{"formula": "dissociation of adsorbed AlH₃(N(CH₃)₃) into adsorbed AlH₂(N(CH₃)₃) and an adsorbed H atom on the Al-terminated (110) surface of Al₃Ta", "xc": "rev-vdW-DF2", "remark": "this method puts whole depositions too far uphill", "surface reaction energy ΔE, each adsorbate in its own cell [eV]": 0.34}
{"formula": "NiAs-type nickel bismuthide", "case": "cell and coordinates from the r²SCAN meta-GGA", "xc": "r2SCAN + Boltzmann transport with a constant mean free path", "remark": "this method missed its lab check", "Hall carrier density at 295 K from the absolute value of the average Hall coefficient [×10²² cm⁻³]": 7.41, "295 K Hall mobility per nm of MFP [cm²/Vs]": 0.931}
{"formula": "InP (indium monophosphide)", "case": "P-on-In antisite defect, charge 0, atom: P with 3 P at 2.24 Å, part of the defect", "xc": "HSE06 ΔSCF on r2SCAN geometries", "remark": "such values missed their lab check, which had only other elements; one k-point can split like atoms by about 0.3 eV", "binding-energy shift of the P 2p photoemission peak from its position in the defect-free material [eV]": 1.70}
{"formula": "amorphous Si₃N₄ with surface densities of 4.3 NH₂ and 4.3 NH per nm²", "case": "reaction N-H* + Hf(NEtMe)4 → N-Hf(NEtMe)3* + HNEtMe (Hf(NEtMe)4 = tetrakis(ethylmethylamido)hafnium) at a full inhibitor layer of acetic acid (bound by AcOH + NH2* → C2H3O2* + NH3; 4.3 per nm²), at a gas pressure of 10 Pa, in a 1.16 nm² simulation cell", "xc": "transition-state theory on rev-vdW-DF2//r2SCAN+rVV10", "remark": "not checked against measurements; crowded by its periodic images; its edge-sharing tetrahedra may be unusually reactive; one patch of a glass that a learned potential made; the slab has a lower form; with estimated vibrations", "log₁₀ of the net reaction rate per surface site (s⁻¹) at 150 °C, side reactions ignored": -22.5, "log₁₀ of the net reaction rate per surface site (s⁻¹) at 250 °C, side reactions ignored": -19.5, "log₁₀ of the net reaction rate per surface site (s⁻¹) at 350 °C, side reactions ignored": -17.5}
{"formula": "gas-phase ion-pair formation e⁻ + ZrCl2(NMe2)2 → ZrCl2(NMe2)⁺ + NMe2⁻ + e⁻", "xc": "B2GP-PLYP-D3(BJ)//ωB97X-D3(BJ)", "remark": "not checked against measurements", "thermochemical threshold at 0 K [eV]": 10.21}
{"formula": "vacuum-separated HfO₂ (101) slab containing 8 cation planes and constructed from the non-centrosymmetric orthorhombic structure (space group Pca2_1)", "case": "bulk P along [001], NH-substituted surfaces (3 O replaced per 36 Å² on each)", "xc": "HSE06 on r2SCAN+rVV10 geometries", "remark": "not checked against measurements; it may have no barrier to the lower form; sensitive to the arrangement of H; only metastable; the k-mesh can miss a band edge", "ionization potential of the positively poled surface [eV]": 4.16, "ionization energy of the negative polar surface [eV]": 6.13, "electron affinity E_vac − E_C on the side with positive bound polarization charge [eV]": 0.91, "electron affinity of the negative polar surface [eV]": 2.87, "calculated band gap E_g (counting any surface states) [eV]": 3.3}
{"formula": "amorphous In-Ga-Zn oxide (In:Ga:Zn = 4:2:3)", "case": "In atom (bonded to 4 O at 2.03 to 2.12 Å), defect-free, quenched sample 3", "xc": "LAK on r2SCAN geometries", "remark": "such values missed their lab check, which had only other elements; a learned potential made the glass", "C_Q(¹¹⁵In) [MHz]": 330}
{"formula": "Ge (germanium)", "case": "Si-N pair (Si_Ge–N_Ge), at the measured lattice, charge +1, C3v symmetry, local vibrational mode: the 4th highest of 4, shared by the defect's N and Si", "xc": "r²SCAN", "proportion of the vibrational mode's kinetic energy localised on the silicon of the defect": 0.48, "proportion of the vibrational mode's kinetic energy localised on the nitrogen of the defect": 0.14, "largest single-atom fractional contribution to the mode kinetic energy among the 3 Ge neighbors 2.48 Å away from the Si of the defect": 0.06, "kinetic energy fraction of the mode localized on the 2nd largest contributor of the 3 Ge neighbors at 2.48 Å from the defect Si": 0.05, "largest single-atom fractional contribution to the mode kinetic energy among the 3 Ge neighbors 2.20 Å away from the N of the defect": 0.04, "kinetic energy fraction of the mode localized on the 2nd largest contributor of the 3 Ge neighbors at 2.20 Å from the defect N": 0.04}